Calculated properties

TiMo$_{2}$Si$_{3}$C$_{6}$ (P3m1) by SCAN+rVV10 → volume 11.5 Å³ per atom
V5Tl (Cmmm) by DFT (PBEsol) → theoretical band gap 0.00 eV
In$_{2}$SnSi$_{3}$O$_{11}$ (P1) by MACE-MPA-0+D3(BJ) (machine-learned potential) → shear modulus (Hill average) 36.58 GPa, Young's modulus (Hill average) 94.94 GPa, Poisson's ratio (Hill average) 0.298
ZrPtAl (P-62m) by DFT (PBEsol) (remark: doubtful: the average over energy may be far from the value at the Fermi level itself, and can even change the other way) → density of states within about 0.2 eV of the Fermi level 0.587 states/eV per atom
Ti$_{3}$SiB (Cmcm) by r2SCAN+SOC → formation energy -0.64 eV per atom
Mg$_{2}$ZnSe$_{2}$Te (I-4m2), [100], [001] shear strain component = +1.12% by DFT (PBEsol) → energy relative to the unstrained cell 0.197 meV/atom, shear stress 0.212 GPa
Ba2SnTe3 (P-3m1) by PET-OMat-S (machine-learned potential) → shear modulus (Hill average) 17.19 GPa, Young's modulus (Hill average) 43.57 GPa, elastic constant C11 51.33 GPa, elastic constant C12 15.89 GPa, elastic constant C13 24.67 GPa, elastic constant C33 48.38 GPa
Mo$_{3}$Pt$_{2}$NiSi$_{3}$ (P3m1) by PET-OMat-S (machine-learned potential) → shear modulus (Hill average) 13.95 GPa, Young's modulus (Hill average) 40.72 GPa, elastic constant C11 177.2 GPa, elastic constant C12 167.3 GPa, elastic constant C13 145.3 GPa, elastic constant C33 232.4 GPa
Ag$_{2}$ZnSiS$_{4}$ (Pc), uniaxially strained by +0.5% along [001] by hybrid DFT (HSE06) → mean electron effective mass 0.23 electron masses
Mn$_{3}$FeHg$_{2}$Al$_{2}$ (Fmmm), at the lattice parameters of Mn$_{3}$FeZn$_{2}$Al$_{2}$ by DFT (PBEsol) → net magnetic moment 1.15 μB per atom
ZnAc$_{2}$O$_{4}$ (I4/mmm), biaxially strained by +1% in the (001) plane, cell otherwise fixed by DFT (r2SCAN) → hole mass (harmonic mean over directions) 0.712 m_e, energy relative to the unstrained cell 2.781 meV/atom, mean in-plane stress, positive in tension 3.143 GPa
Ti$_{2}$RuNiBi$_{2}$ (I-42d), (001) biaxial strain, ε = +0.8% by hybrid DFT (HSE06) → lattice constant a 6.166 Å, lattice constant c 12.11 Å, density 9.716 g/cm³, mean distance to the nearest neighbour 2.600 Å, shortest distance from Bi to its first shell of neighbours 2.594 Å, longest distance from Bi to its first shell of neighbours 3.107 Å
Hf$_{6}$Si$_{2}$BC (C2/m) by DFT (PBEsol) → density of states within about 0.2 eV of the Fermi level 0.547 states/eV per atom
HfAu8 (I4/mmm) by DFT (r2SCAN) → formation energy -0.18 eV per atom
NaCa$_{2}$Ga$_{4}$ (Immm), biaxially strained by -2.25% in the (100) plane, cell otherwise fixed by DFT (PBEsol) (remark: doubtful) → energy relative to the unstrained cell 10.10 meV/atom
Sr2Cu2Cr2TeS5 (Pm) by hybrid DFT (HSE06) → formation energy -1.17 eV per atom